DFT results

When a (0001)-oriented surface of Mo3W4Nb2 (space group P-3m1) (8.2 Å thick layer) is calculated with HSE06 (remark: doubtful: it includes the strain energy of another functional's geometry), the surface formation energy is 3.36 J m⁻². When a (1 0 1)-oriented surface of Al2Rh3Fe (space group P4/mmm) (5.6 Å thick layer) is calculated with PBEsol, the surface formation energy is 2.65 J m⁻². When the (010) surface of In5NP3As (space group Cm) (6.1 Å film) is calculated with LDA (remark: doubtful: it includes the strain energy of another functional's geometry), the surface formation energy is 0.81 J m⁻². When a (1 1 0)-oriented surface of Ni2V3 (space group I4/mmm) (5.3 Å thick layer) is calculated with MEAM (force field), the surface formation energy is 2.15 J m⁻². We ran SevenNet-l3i5 (machine-learned potential) on the (11-20) surface of GaAl2BP4 (space group P3m1) (9.2 Å film) and found that its surface formation energy is 0.41 J m⁻². When a (0 0 1)-oriented surface of wolframite-type WFeO4 (4.9 Å thick layer) is calculated with r2SCAN+rVV10 (remark: doubtful: it includes the strain energy of another functional's geometry), the surface formation energy is 1.08 J m⁻². We ran HISS on a (0 1 0)-oriented surface of MoBa3O6 (space group C2/m) (12.1 Å thick layer) (remark: doubtful: it includes the strain energy of another functional's geometry) and found that its surface formation energy is 0.59 J m⁻². We ran PET-OMAD-S (machine-learned potential) on the (010) surface of Hg3Zn2Se2Te3 (space group Cm) (8.7 Å film) and found that its surface formation energy is 0.18 J m⁻². We ran PET-OMat-S (machine-learned potential) on a (0 1 0)-oriented surface of WScO4 (space group Cmmm) (10.4 Å thick layer) and found that its surface formation energy is 0.71 J m⁻². We ran LDA on a (0 0 1)-oriented surface of α-cristobalite BeF2 (5.0 Å thick layer) (remark: doubtful: it includes the strain energy of another functional's geometry) and found that its surface formation energy is 0.87 J m⁻². We ran r²SCAN on a (1 0 0)-oriented surface of InPS2Se2 (space group C2) (11.8 Å thick layer) (remark: doubtful: it includes the strain energy of another functional's geometry) and found that its surface formation energy is 0.35 J m⁻². We ran PET-OMat-S (machine-learned potential) on a (0 0 1)-oriented surface of PdRu6Nb5 (space group Immm) (6.4 Å thick layer) and found that its surface formation energy is 2.46 J m⁻². We ran MACE-MPA-0+D3(BJ) (machine-learned potential) on a (1 0 0)-oriented surface of Al6P5Sb (space group C2) (11.8 Å thick layer) and found that its surface formation energy is 1.10 J m⁻². We ran r²SCAN on a (0 0 1)-oriented surface of In2Ag2Au3 (space group C2/m) (12.9 Å thick layer) (remark: doubtful: it includes the strain energy of another functional's geometry) and found that its surface formation energy is 0.87 J m⁻². When the (110) surface of Cd2SPo (space group I-42d) (6.7 Å film) is calculated with HSEsol (remark: doubtful: it includes the strain energy of another functional's geometry), the surface formation energy is 0.33 J m⁻². When a (1 0 0)-oriented surface of Nb3Zr2Hf2N7 (space group C2/m) (9.9 Å thick layer) is calculated with HSE12+SOC (remark: doubtful: it includes the strain energy of another functional's geometry), the surface formation energy is 2.18 J m⁻². We ran SevenNet-0 (machine-learned potential) on a (10-10)-oriented surface of AgGdMg (space group P-62m) (13.2 Å thick layer) (remark: not the ground state) and found that its surface formation energy is 0.71 J m⁻². When the (100) surface of Ir3Ni (space group I4/mmm) (9.4 Å film) is calculated with PBEsol, the surface formation energy is 3.17 J m⁻². We ran PET-MAD-S 1.6 (machine-learned potential) on a (1 0 0)-oriented surface of BeCN2 (space group I-4m2) (11.8 Å thick layer) and found that its surface formation energy is 0.37 J m⁻². When a (11-20)-oriented surface of MoZnN2 (space group P6_3mc) (5.8 Å thick layer) is calculated with HSE06 (remark: doubtful: it includes the strain energy of another functional's geometry), the surface formation energy is 2.63 J m⁻². When the (100) surface of Hf2PtSi2 (space group P4/mbm) (12.6 Å film) is calculated with PET-OMat-S (machine-learned potential), the surface formation energy is 1.83 J m⁻². We ran HISS on the (100) surface of Au2Ag (space group Pnma) (11.6 Å film) (remark: doubtful: it includes the strain energy of another functional's geometry) and found that its surface formation energy is 1.07 J m⁻². We ran r²SCAN on a (1 0 0)-oriented surface of AlZn2Ti5 (space group I4/mmm) (7.9 Å thick layer) and found that its surface formation energy is 1.88 J m⁻². When the (110) surface of Nb3Ni2 (space group I4/mmm) (6.8 Å film) is calculated with r²SCAN, the surface formation energy is 2.20 J m⁻². We ran PBEsol on a (10-10)-oriented surface of InNiLa (space group P-62m) (6.4 Å thick layer) and found that its surface formation energy is 1.19 J m⁻². We ran PET-MAD-S 1.6 (machine-learned potential) on a (11-20)-oriented surface of Rb4SeTe (space group R-3m) (11.6 Å thick layer) and found that its surface formation energy is 0.23 J m⁻². We ran r²SCAN on a (1 1 0)-oriented surface of Fe5O8 (space group C2/m) (4.8 Å thick layer) and found that its surface formation energy is 0.85 J m⁻². We ran r²SCAN on a (1 0 1)-oriented surface of Co5BSi2 (space group I4/mcm) (9.6 Å thick layer) and found that its surface formation energy is 2.08 J m⁻². When a (1 1 0)-oriented surface of Pd8Rh (space group I4/mmm) (5.8 Å thick layer) is calculated with r2SCAN+SOC (remark: doubtful: it includes the strain energy of another functional's geometry), the surface formation energy is 1.71 J m⁻². When a (0 1 0)-oriented surface of Ni2CoVSi5 (space group Imm2) (5.7 Å thick layer) is calculated with PBEsol, the surface formation energy is 2.01 J m⁻². When a (1 0 0)-oriented surface of AuNb4 (space group C2/m) (13.4 Å thick layer) is calculated with PET-MAD-S 1.6 (machine-learned potential), the surface formation energy is 3.30 J m⁻². We ran HISS on a (0 1 0)-oriented surface of CuGeO3 (space group P2_1/c) (6.8 Å thick layer) (remark: doubtful: it includes the strain energy of another functional's geometry) and found that its surface formation energy is 1.03 J m⁻².